DFT results

Formula	Symmetry	Case	Method	Remark	Result
ZnHgSeTe	P3m1	+3% biaxial strain in the (001) plane, other dimensions held	DFT-PBEsol	-	lowest zone-centre optic mode frequency (negative when imaginary) 22.46 cm^-1
HfRuCoZn	F-43m	-	DFT-PBEsol	-	lowest zone-centre optic mode frequency (negative when imaginary) 167.9 cm^-1; electron-phonon coupling constant λ 0.419; electron mean free path (EMFP) at 300 K 4.307 nm
Ga3P2As	I-4m2	-3% biaxial strain in the (001) plane	GFN1-xTB (tight binding)	-	lowest zone-centre optic mode frequency (negative when imaginary) 66.65 cm^-1
Sr3LaY3O9	R3	on the lattice of Ba3LaY3O9	DFT-PBEsol	-	lowest zone-centre optic mode frequency (negative when imaginary) 27.66 cm^-1; average electronic part of the relative permittivity 4.016; orientationally averaged refractive index in the long-wavelength limit 2.004; birefringence Δn (n_e − n_o) 0.016
PdIn	Pm-3m	+1.6% uniaxial strain along [110]	SevenNet-l3i5 (machine-learned potential)	-	lowest zone-centre optic mode frequency (negative when imaginary) 121.4 cm^-1
Al3BN3P	P3m1	on the lattice of Ga3BN3P	PBEsol+D3(BJ)-ATM	-	lowest zone-centre optic mode frequency (negative when imaginary) 136.4 cm^-1
ordered Ba0.5Ca0.5As	P-6m2	+2% uniaxial strain along [1-100], other dimensions held	DFT-r2SCAN	-	lowest zone-centre optic mode frequency (negative when imaginary) 93.15 cm^-1
Ag4AuSn	C2	-	PET-MAD-S 1.6 (machine-learned potential)	-	lowest zone-centre optic mode frequency (negative when imaginary) 55.89 cm^-1
YSc2InN4	P4/mmm	+2% biaxial strain in the (001) plane, other dimensions held	DFT-PBEsol	doubtful	lowest zone-centre optic mode frequency (negative when imaginary) -121.2 cm^-1
ordered Sn0.3Si0.7	I-4m2	-	DFT-PBEsol	-	lowest zone-centre optic mode frequency (negative when imaginary) 29.57 cm^-1
Zr3GeO8	P-43m	-	DFT-HSE06	-	lowest zone-centre optic mode frequency (negative when imaginary) 144.8 cm^-1
CdZn4S2Te3	R3m	-1.6% biaxial strain in the (10-10) plane	Stillinger-Weber (force field)	-	lowest zone-centre optic mode frequency (negative when imaginary) 38.74 cm^-1
TiNiGa	P-62m	-0.5% biaxial strain in the (10-10) plane	DFT-PBEsol	-	lowest zone-centre optic mode frequency (negative when imaginary) 129.8 cm^-1
Zr2Zn2GaGe	P-6m2	-	DFT-PBEsol	-	lowest zone-centre optic mode frequency (negative when imaginary) 72.29 cm^-1
Eu2PdCuP2	P-6m2	-	MACE-MPA-0 (machine-learned potential)	-	lowest zone-centre optic mode frequency (negative when imaginary) 70.31 cm^-1
Rb2LiYF6	Fm-3m	-	N12	-	lowest zone-centre optic mode frequency (negative when imaginary) 73.31 cm^-1; average electronic part of the relative permittivity 2.148; orientationally averaged refractive index in the long-wavelength limit 1.466; birefringence Δn (n_e − n_o) 0.000
Y3Sc2InN6	C2/m	-	DFT-HSE06	-	lowest zone-centre optic mode frequency (negative when imaginary) 79.40 cm^-1
Ag2HgGeTe4	I-42m	+1.5% biaxial strain in the (100) plane, other dimensions held	PET-OMat-S+D3(BJ) (machine-learned potential)	-	lowest zone-centre optic mode frequency (negative when imaginary) 20.29 cm^-1
SiGe	P21	-3% uniaxial strain along [100], other dimensions held	DFT-PBEsol	-	lowest zone-centre optic mode frequency (negative when imaginary) 60.88 cm^-1; average electronic part of the relative permittivity 29.37; orientationally averaged refractive index in the long-wavelength limit 5.420
Pb4CdSnS6	P-3m1	-	DFT-r2SCAN	-	lowest zone-centre optic mode frequency (negative when imaginary) 19.95 cm^-1
cesium tribromide	P-1	-	DFT-PBEsol	-	lowest zone-centre optic mode frequency (negative when imaginary) 16.07 cm^-1
Sn7C	Pm	-	DFT-PBEsol	-	lowest zone-centre optic mode frequency (negative when imaginary) 18.02 cm^-1
PtAg3	Pm-3m	+2% biaxial strain in the (111) plane, other dimensions held	DFT-HSE06	-	lowest zone-centre optic mode frequency (negative when imaginary) 99.24 cm^-1
Ca4BiTe2Br	I4/mmm	at 2 GPa	DFT-PBEsol	-	lowest zone-centre optic mode frequency (negative when imaginary) 48.44 cm^-1